* FeGaGe (F-43m): DFT-PBEsol near-Fermi-level density of states (DOS, window half-width ≈ 0.2 eV) 0.836 states/eV per atom, average electron speed at the Fermi level 4.256 10⁵ m/s, shear modulus (VRH average) 41.62 GPa, E<sub>VRH</sub> 113.6 GPa, elastic modulus C<sub>11</sub> 185.7 GPa, elastic modulus C<sub>12</sub> 116.6 GPa
* Ga<sub>2</sub>PtRhTi<sub>2</sub> (P-6m2), +0.8% (0001) biaxial strain: LAK near-Fermi-level density of states (DOS, window half-width ≈ 0.2 eV) 0.544 states/eV per atom
* 3R-S<sub>2</sub>Ta: DFT (LDA) near-Fermi-level density of states (DOS, window half-width ≈ 0.2 eV) 0.785 states/eV per atom, average electron speed at the Fermi level 2.613 10⁵ m/s
* SnTe (Pnma), under 1 GPa pressure: MS1 near-Fermi-level density of states (DOS, window half-width ≈ 0.2 eV) 0.029 states/eV per atom
* Ti5Pd (P4/mmm): DFT-r2SCAN near-Fermi-level density of states (DOS, window half-width ≈ 0.2 eV) 1.150 states/eV per atom, direction-averaged Drude plasma frequency 3.405 eV, Drude plasma frequency for light polarized in the basal plane 3.769 eV, c-axis Drude plasma frequency 2.525 eV, bulk resistivity × MFP, directional mean 11.76 10⁻¹⁶ Ω m², (ρλ)_ab 9.843 10⁻¹⁶ Ω m²
* Se<sub>4</sub>TiZr (P2/m), -3% (100) biaxial strain: vdW-DF2 near-Fermi-level density of states (DOS, window half-width ≈ 0.2 eV) 0.182 states/eV per atom, energy relative to the unstrained structure 19.05 meV/atom, average in-plane stress (σ<sub>xx</sub> + σ<sub>yy</sub>)/2 (tensile > 0) -3.825 GPa
* MnNiPdSe<sub>6</sub> (P312): rVV10 (remark: not the ground state) near-Fermi-level density of states (DOS, window half-width ≈ 0.2 eV) 0.416 states/eV per atom, spin polarisation of the electronic states near the Fermi level 0.03 %, shear modulus (VRH average) 22.29 GPa, E<sub>VRH</sub> 58.82 GPa, elastic modulus C<sub>11</sub> 125.0 GPa, elastic modulus C<sub>12</sub> 44.90 GPa
* MoIr3 (P63/mmc): HSE12 (remark: doubtful) near-Fermi-level density of states (DOS, window half-width ≈ 0.2 eV) 0.396 states/eV per atom
* Pd<sub>3</sub>Sn (Pmmn), lattice fixed to that of Ag<sub>3</sub>Sn: DFT (LDA) near-Fermi-level density of states (DOS, window half-width ≈ 0.2 eV) 0.455 states/eV per atom
* Na2MgSnTe4 (P2/m): r²SCAN+SOC near-Fermi-level density of states (DOS, window half-width ≈ 0.2 eV) 0.315 states/eV per atom
* Ag<sub>5</sub>SbY (P4/mmm): DFT-PBEsol near-Fermi-level density of states (DOS, window half-width ≈ 0.2 eV) 0.518 states/eV per atom
* CaPd3Ge (P4mm): DFT-PBEsol near-Fermi-level density of states (DOS, window half-width ≈ 0.2 eV) 0.256 states/eV per atom, shear modulus (VRH average) 41.12 GPa, E<sub>VRH</sub> 109.8 GPa, elastic modulus C<sub>11</sub> 151.2 GPa, elastic modulus C<sub>12</sub> 70.18 GPa, elastic modulus C<sub>13</sub> 96.88 GPa
* BaGa<sub>4</sub>Sr (P6/mmm): DFT-HSE06 near-Fermi-level density of states (DOS, window half-width ≈ 0.2 eV) 0.436 states/eV per atom
* Cu<sub>3</sub>MoTi<sub>4</sub> (P4/mmm): OFR2 near-Fermi-level density of states (DOS, window half-width ≈ 0.2 eV) 0.830 states/eV per atom, spin polarisation of the electronic states near the Fermi level -3.36 %, maximum local spin moment 0.679 Bohr magnetons
* CuO<sub>3</sub>Sr<sub>2</sub> (Immm), uniaxial [001] strain of +2%: HISS near-Fermi-level density of states (DOS, window half-width ≈ 0.2 eV) 0.086 states/eV per atom, energy relative to the unstrained structure 2.933 meV/atom, uniaxial normal stress (compression negative) 3.228 GPa
* Co<sub>4</sub>FeMn (P3m1): AM05 (remark: doubtful) near-Fermi-level density of states (DOS, window half-width ≈ 0.2 eV) 1.316 states/eV per atom, spin polarisation of the electronic states near the Fermi level -33.22 %, maximum local spin moment 2.453 Bohr magnetons
* AuPd (Pmmn), lattice fixed to that of AuCu: DFT (LDA) near-Fermi-level density of states (DOS, window half-width ≈ 0.2 eV) 0.718 states/eV per atom, average electron speed at the Fermi level 4.344 10⁵ m/s
* B1 InP, +1% (110) biaxial strain: DFT-r2SCAN near-Fermi-level density of states (DOS, window half-width ≈ 0.2 eV) 0.511 states/eV per atom, average electron speed at the Fermi level 6.962 10⁵ m/s, energy relative to the unstrained structure 2.119 meV/atom, average in-plane stress (σ<sub>xx</sub> + σ<sub>yy</sub>)/2 (tensile > 0) 1.577 GPa
* Ir2PtNi (I-4m2), +1.5% biaxial strain in the (001) plane, other dimensions held: rMS-RPBEl near-Fermi-level density of states (DOS, window half-width ≈ 0.2 eV) 1.189 states/eV per atom, average electron speed at the Fermi level 3.321 10⁵ m/s, energy relative to the unstrained structure 13.20 meV/atom, average in-plane stress (σ<sub>xx</sub> + σ<sub>yy</sub>)/2 (tensile > 0) 10.00 GPa
* CuInSe<sub>2</sub> (R-3m), lattice fixed to that of YCuSe<sub>2</sub>: DFT-PBEsol near-Fermi-level density of states (DOS, window half-width ≈ 0.2 eV) 0.149 states/eV per atom, average electron speed at the Fermi level 2.647 10⁵ m/s
* Mg<sub>2</sub>OSc<sub>6</sub> (Fm-3m): MS0 near-Fermi-level density of states (DOS, window half-width ≈ 0.2 eV) 0.920 states/eV per atom
* RuPdGa2 (P4/mmm): LDA (VWN) near-Fermi-level density of states (DOS, window half-width ≈ 0.2 eV) 0.362 states/eV per atom
* Si<sub>3</sub>Sn<sub>2</sub> (Imm2), under 1.5 GPa pressure: DFT-PBEsol near-Fermi-level density of states (DOS, window half-width ≈ 0.2 eV) 0.080 states/eV per atom
* AgTi (P-6m2): DFT-HSE06 near-Fermi-level density of states (DOS, window half-width ≈ 0.2 eV) 0.457 states/eV per atom